Computed values

[r2SCAN+rVV10] Ba2La3S6 (C2/m, monoclinic): K_0 = 51 GPa
[r2SCAN+rVV10] SnSiSe3 (P-31m, trigonal): width of the hyperbolic frequency range = 0.19 eV, mean interband ε″ (800–2500 nm) = 2.9
[HSE] K2Ni2ZrS4 (P-1): computed minimum direct band gap = 0.71 eV
[r2SCAN+rVV10] Th2IrBr2 (R-3m, rhombohedral): reflectance dip wavelength = 620 nm, reflectance at the local minimum of the reflection spectrum = 22 %
[r²SCAN] Zr2Co2Ir2ZnIn (P-4m2, tetragonal): DOS at E_F = 0.28 per eV per atom
[r2SCAN+U] Cu2Fe3P6TeO24 (P1, triclinic): electric field gradient (EFG) V_zz at tellurium nuclei = -2.67 ×10²¹ V/m², EFG asymmetry (Te) = 0.85
[r²SCAN] NpPd2Ge2 (I4/mmm, tetragonal): Np 6d electron count per atom (filled states) = 2.2, occupied Np 6d band center relative to the Fermi level = -2.80 eV, Np 5f electron count per atom (filled states) = 4.1, occupied Np 5f band center relative to the Fermi level = -0.95 eV, Pd 4d electron count per atom (filled states) = 9.2, occupied Pd 4d band center relative to the Fermi level = -3.46 eV
[r²SCAN] ScMg14Ag (P4/mmm, tetragonal): ε_2^inter(3 eV) = 5.0, ε_2^inter(5 eV) = 0.98
[r²SCAN] BiGaRuO6 (P4_2nm, tetragonal): mean Bader charge on bismuth atoms = 2.49 e, mean Bader charge on gallium atoms = 2.04 e, mean Bader charge on ruthenium atoms = 2.02 e, mean Bader charge on oxygen atoms = -1.09 e
[r2SCAN shifted to the HSE06 gap] CaGaSiH (P3m1, trigonal): ordinary index n_o at 589 nm (E ⊥ c) = 4.83, real part of the refractive index for E ∥ c at 589 nm = 4.33
[r2SCAN+rVV10] La6As3Se2S (C2/m): avg. Bader vol. (La) = 23.1 Å3, avg. Bader vol. (As) = 34.6 Å3, avg. Bader vol. (Se) = 33.4 Å3, avg. Bader vol. (S) = 30.6 Å3
[r2SCAN+rVV10] Td-NbIrTe4 (Pmn21): shear elastic modulus = 20.1 GPa, modulus of elasticity in tension = 51.6 GPa, Poisson ratio = 0.28, ρ = 8.28 g/cm³, bulk modulus of elasticity = 33.2 GPa, universal anisotropy index A^U = 4.3